Computed values

LDA predicts that a neutral Si monovacancy (site 5 of 6) in GeSi₅ (R3) (48-atom supercell) has a total magnetic moment per cell of 0.000 μB and a largest local spin magnetic moment μ_spin of 0.000 μB.

r²SCAN gives a neutral Al monovacancy in Sc₂GaAlN₄ (I4̄) (32-atom supercell) a total magnetic moment per cell of 1 μB and a largest local spin magnetic moment μ_spin of 0.196 μB.

PBEsol predicts that a substitutional Cl impurity at the O site (site 1 of 3) in Ba₂CuSi₂O₇ (P4̄2₁m) (site fraction 1/28) has a total magnetic moment per cell of 3 μB and a largest local spin magnetic moment μ_spin of 0.545 μB.

optB86b-vdW gives a substitutional Zr impurity at the Ta site in gamma-Ba₄Ta₂O₉ (P6₃/m) (site fraction 1/4) a total magnetic moment per cell of 1 μB and a largest local spin magnetic moment μ_spin of 0.383 μB.

LDA predicts that Hg substituting for In in InFeB2O6 (R-3) (1 in 7) (remark: not the ground state; doubtful: the moment doesn't fit the electron count, so bands are partly filled on this k-mesh) has a total magnetic moment per cell of 30.47 μB and a largest local spin magnetic moment μ_spin of 3.917 μB.

MS0 predicts that a neutral Sn vacancy (site 2 of 2) in HfSn3O8 (Immm) (24-atom cell) has a total magnetic moment per cell of 4 μB and a largest local spin magnetic moment μ_spin of 0.858 μB.

r²SCAN gives a substitutional Cd impurity at the Au site in Rb₄Au₂SbBi (Amm2) (site fraction 1/8) (remark: doubtful) a total magnetic moment per cell of 0.250 μB and a largest local spin magnetic moment μ_spin of 0.026 μB.

r²SCAN+D3(BJ)-ATM gives a substitutional Ge impurity at the Ga site in Ga₂TaSbO₈ (Cmmm) (site fraction 1/8) (remark: doubtful: the moment doesn't fit the electron count, so bands are partly filled on this k-mesh) a total magnetic moment per cell of 0.554 μB and a largest local spin magnetic moment μ_spin of 0.077 μB.

rVV10 gives a substitutional Cl impurity at the Se site (site 3 of 4) in SiSe₂ (P2₁/c) (site fraction 1/32) a total magnetic moment per cell of 1 μB and a largest local spin magnetic moment μ_spin of 0.258 μB.

r²SCAN predicts that a neutral In-on-As antisite in In3P2As (Pmm2) (24-atom cell) (remark: doubtful: the moment doesn't fit the electron count, so bands are partly filled on this k-mesh) has a total magnetic moment per cell of 0.782 μB and a largest local spin magnetic moment μ_spin of 0.122 μB.

r²SCAN+rVV10 gives a substitutional Ni impurity at the Ir site in Sr₄IrO₆ (R3̄c) (site fraction 1/4) a total magnetic moment per cell of 3 μB and a largest local spin magnetic moment μ_spin of 0.544 μB.

r²SCAN predicts that O substituting for Cl (3-fold site) in Y2NCl3 (Pbcn) (1 in 12) has a total magnetic moment per cell of 1 μB and a largest local spin magnetic moment μ_spin of 0.763 μB.